Cs2Se3 (Cmc2_1, No. 36) by r²SCAN+rVV10 => dn_avg/dP 127.25 10⁻³ per GPa, maximum stress-optic coefficient 125.59 per TPa, maximum acousto-optical figure of merit n⁶p²/(ρv³) for longitudinal sound waves 697.51 10⁻¹⁵ s³/kg, Brillouin figure (n⁷p²/ρv)_max 5026 10⁻⁹ m² s/kg
LaPS4 (Pnnm, No. 58) by r²SCAN+rVV10 => dn_avg/dP 35.91 10⁻³ per GPa, maximum stress-optic coefficient 17.17 per TPa, maximum acousto-optical figure of merit n⁶p²/(ρv³) for longitudinal sound waves 69.26 10⁻¹⁵ s³/kg, Brillouin figure (n⁷p²/ρv)_max 1482 10⁻⁹ m² s/kg
Cs2AgCuO2 (C2/m, No. 12) by r²SCAN+rVV10 => dn_avg/dP 40.10 10⁻³ per GPa, maximum stress-optic coefficient 51.8 per TPa, maximum acousto-optical figure of merit n⁶p²/(ρv³) for longitudinal sound waves 188.28 10⁻¹⁵ s³/kg, Brillouin figure (n⁷p²/ρv)_max 956.6 10⁻⁹ m² s/kg
NASICON NaZr2(PO4)3 by r²SCAN+rVV10 => dn_avg/dP 1.53 10⁻³ per GPa, maximum stress-optic coefficient 6.8 per TPa, maximum acousto-optical figure of merit n⁶p²/(ρv³) for longitudinal sound waves 0.67 10⁻¹⁵ s³/kg, Brillouin figure (n⁷p²/ρv)_max 39.7 10⁻⁹ m² s/kg
RbKF6 (I422, No. 97) by r²SCAN+rVV10 => dn_avg/dP 20.39 10⁻³ per GPa, maximum acousto-optical figure of merit n⁶p²/(ρv³) for longitudinal sound waves 43.55 10⁻¹⁵ s³/kg, Brillouin figure (n⁷p²/ρv)_max 958.1 10⁻⁹ m² s/kg
CsAgO (I4/mmm) by r²SCAN+rVV10 => dn_avg/dP 28.66 10⁻³ per GPa, maximum stress-optic coefficient 29.6 per TPa, maximum acousto-optical figure of merit n⁶p²/(ρv³) for longitudinal sound waves 51.27 10⁻¹⁵ s³/kg, Brillouin figure (n⁷p²/ρv)_max 370.2 10⁻⁹ m² s/kg
NbO(PO4) (P4/n, No. 85) by r²SCAN+rVV10 => dn_avg/dP 9.80 10⁻³ per GPa, maximum stress-optic coefficient 8.91 per TPa, maximum acousto-optical figure of merit n⁶p²/(ρv³) for longitudinal sound waves 24.3 10⁻¹⁵ s³/kg, Brillouin figure (n⁷p²/ρv)_max 448.2 10⁻⁹ m² s/kg
tetragonal BiOCl (P4/nmm) by r²SCAN+rVV10 => dn_avg/dP 19.40 10⁻³ per GPa, maximum stress-optic coefficient 32.18 per TPa, maximum acousto-optical figure of merit n⁶p²/(ρv³) for longitudinal sound waves 139 10⁻¹⁵ s³/kg
Cs3BeI5 (I4/mcm) by r²SCAN+rVV10 => dn_avg/dP 54.42 10⁻³ per GPa, maximum stress-optic coefficient 13.3 per TPa, maximum acousto-optical figure of merit n⁶p²/(ρv³) for longitudinal sound waves 60.2 10⁻¹⁵ s³/kg, Brillouin figure (n⁷p²/ρv)_max 337.9 10⁻⁹ m² s/kg
AuScS2 (R-3m, No. 166) by r2SCAN => dn_avg/dP 21.66 10⁻³ per GPa, maximum stress-optic coefficient 68.97 per TPa, maximum acousto-optical figure of merit n⁶p²/(ρv³) for longitudinal sound waves 32.72 10⁻¹⁵ s³/kg, Brillouin figure (n⁷p²/ρv)_max 1164.7 10⁻⁹ m² s/kg
Tl2I4O3 (Cm, No. 8) by r²SCAN+rVV10 => dn_avg/dP 93.13 10⁻³ per GPa, maximum stress-optic coefficient 130.74 per TPa, maximum acousto-optical figure of merit n⁶p²/(ρv³) for longitudinal sound waves 522.4 10⁻¹⁵ s³/kg, Brillouin figure (n⁷p²/ρv)_max 5977.3 10⁻⁹ m² s/kg
TlSbF6 (R-3, No. 148) by r²SCAN+rVV10 => dn_avg/dP 22.00 10⁻³ per GPa, maximum stress-optic coefficient 13.69 per TPa, maximum acousto-optical figure of merit n⁶p²/(ρv³) for longitudinal sound waves 21.1 10⁻¹⁵ s³/kg, Brillouin figure (n⁷p²/ρv)_max 192.3 10⁻⁹ m² s/kg
NaCl-type CsH by r²SCAN+rVV10 => dn_avg/dP 46.01 10⁻³ per GPa, maximum stress-optic coefficient 22.6 per TPa, maximum acousto-optical figure of merit n⁶p²/(ρv³) for longitudinal sound waves 36.69 10⁻¹⁵ s³/kg, Brillouin figure (n⁷p²/ρv)_max 310.1 10⁻⁹ m² s/kg
Pb2OF2 (P42/nmc) by r²SCAN+rVV10 => dn_avg/dP 24.69 10⁻³ per GPa, maximum stress-optic coefficient 11.7 per TPa, maximum acousto-optical figure of merit n⁶p²/(ρv³) for longitudinal sound waves 27.93 10⁻¹⁵ s³/kg, Brillouin figure (n⁷p²/ρv)_max 391.2 10⁻⁹ m² s/kg
RbHI2 (C2/m, No. 12) by r²SCAN+rVV10 => dn_avg/dP 81.23 10⁻³ per GPa, maximum stress-optic coefficient 87 per TPa, maximum acousto-optical figure of merit n⁶p²/(ρv³) for longitudinal sound waves 179.18 10⁻¹⁵ s³/kg, Brillouin figure (n⁷p²/ρv)_max 1600.3 10⁻⁹ m² s/kg
B2 KI by r²SCAN+rVV10 => dn_avg/dP 29.16 10⁻³ per GPa, maximum stress-optic coefficient 3 per TPa, maximum acousto-optical figure of merit n⁶p²/(ρv³) for longitudinal sound waves 16.16 10⁻¹⁵ s³/kg, Brillouin figure (n⁷p²/ρv)_max 188.2 10⁻⁹ m² s/kg